Simulation summary

SrCu₂Ge₂ in I4/mmm, No. 139 | r²SCAN | average vibrational frequency of the strontium atoms: 127 cm^-1 | average vibrational frequency of the copper atoms: 130 cm^-1 | average vibrational frequency of the germanium atoms: 156 cm^-1
NaSr₃BiO₆ in R-3c, No. 167, calculated at 600 K | r²SCAN | phonon thermal conductivity (κph): 1.9 W/(m K) | isotopically pure lattice thermal conductivity: 1.9 W/(m K) | lattice thermal conductivity of a polycrystal with 100 nm grains: 1.7 W/(m K) | lattice heat diffusivity: 0.75 mm²/s | isochoric heat capacity Cv: 2.60 MJ/(m³ K) | heat-capacity-weighted anharmonic phonon linewidth as a percentage of frequency: 6.7
CuZn₂F₈ in C2/m, No. 12 | r²SCAN | Cu RMS displacement per axis at 298 K: 0.086 Å | Zn RMS displacement per axis at 298 K: 0.102 Å | F RMS displacement per axis at 298 K: 0.117 Å
LaRuF6 in Fm-3m | r²SCAN and HSE06 (remark: has imaginary modes) | maximum polar LO phonon wavenumber: 617 cm^-1